TlSn2Br5 (thallium tin bromide) in I4/mcm by r2SCAN+rVV10 (on a learned potential's structures, which DFT didn't relax again where its forces were small, with any size correction from that potential's own relaxations) (remark: here with no correction for the supercell's size) -> migration barrier for Br by vacancies along the easiest path 0.425 eV